alpha-quartz SiO2 [P3221], Al on Si's site next to a vacancy of O, charge 0, spin 1/2, about C1 symmetry, nucleus: O with 1 Si at 1.60 Å and 1 Al at 1.69 Å, 3.93 Å from the atom with the most spin | DD-PBE0 on HSE06 geometries (remark: this charge is never the stable one) | isotropic ¹⁷O hyperfine coupling a: -13.8 MHz | axial ¹⁷O hyperfine coupling b (A∥ = a + 2b): -2.16 MHz | quadrupole coupling eQVzz/h of ¹⁷O: -4.09 MHz | net spin on the atom (in its Voronoi cell): 0.016 electrons
monoclinic HfO2 [P21/c], Al on Hf's site, charge +1, spin 1, about C1 symmetry, nucleus: O with 3 Hf at 2.14 to 2.20 Å, 2.6 Å from the atom with the most spin | PBEsol on HSE06 geometries (remark: a lower, rearranged state exists) | isotropic ¹⁷O hyperfine coupling a: -12.5 MHz | axial ¹⁷O hyperfine coupling b (A∥ = a + 2b): -41.3 MHz | quadrupole coupling eQVzz/h of ¹⁷O: -7.57 MHz | net spin on the atom (in its Voronoi cell): 0.536 electrons
indium gallium zinc oxide InGaZnO4 [#10], Zn_Ga–H_i pair, Ga and Zn ordered in rows, charge +1, spin 1/2, about C1 symmetry, nucleus: O with 1 Zn at 1.97 Å and 3 In at 2.17 to 2.19 Å, 2.88 Å from the atom with the most spin | DD-PBE0 on HSE06 geometries | isotropic ¹⁷O hyperfine coupling a: -5.28 MHz | axial ¹⁷O hyperfine coupling b (A∥ = a + 2b): -8.80 MHz | quadrupole coupling eQVzz/h of ¹⁷O: -0.77 MHz | net spin on the atom (in its Voronoi cell): 0.048 electrons
α-Al2O3, F_O–V_Al pair, charge -1, spin 1/2, about C1 symmetry, nucleus: O with 3 Al at 1.87 to 1.94 Å, with the most spin | DD-PBE0 on HSE06 geometries | isotropic ¹⁷O hyperfine coupling a: -59.3 MHz | axial ¹⁷O hyperfine coupling b (A∥ = a + 2b): -128 MHz | quadrupole coupling eQVzz/h of ¹⁷O: -14.0 MHz | net spin on the atom (in its Voronoi cell): 0.832 electrons